First-principles data

- α-tellurium dioxide, vanadium dopant on a tellurium site: DD-RSH-CAM V–O nearest-neighbour bond length for charge +1 1.60 Å, off-center distance of the V dopant, charge state +1 0.33 Å, V–O nearest-neighbour bond length for charge 0 1.70 Å, off-center distance of the V dopant, charge state 0 0.41 Å, V–O nearest-neighbour bond length for charge -1 1.83 Å, off-center distance of the V dopant, charge state -1 0.22 Å
- ferroelectric lithium niobate, vanadium dopant on a niobium site: DD-RSH-CAM V–O nearest-neighbour bond length for charge +4 1.62 Å, off-center distance of the V dopant, charge state +4 0.71 Å, V–O nearest-neighbour bond length for charge +3 1.64 Å, off-center distance of the V dopant, charge state +3 0.51 Å, V–O nearest-neighbour bond length for charge +2 1.64 Å, off-center distance of the V dopant, charge state +2 0.39 Å
- YAG (Y3Al5O12) (Ia-3d), vanadium (V, which isn't a vacancy) on Al's site, on the 16a site with 6 O neighbours at a mean 1.92 Å: r2SCAN V–O nearest-neighbour bond length for charge 0 2.01 Å, off-center distance of the V dopant, charge state 0 0.00 Å, V–O nearest-neighbour bond length for charge -1 2.11 Å, off-center distance of the V dopant, charge state -1 0.00 Å
- B-niobium(V) oxide, vanadium dopant on a niobium site: HSE06 V–O nearest-neighbour bond length for charge +2 1.60 Å, off-center distance of the V dopant, charge state +2 0.21 Å, V–O nearest-neighbour bond length for charge 0 1.61 Å, off-center distance of the V dopant, charge state 0 0.03 Å, V–O nearest-neighbour bond length for charge -1 1.63 Å, off-center distance of the V dopant, charge state -1 0.10 Å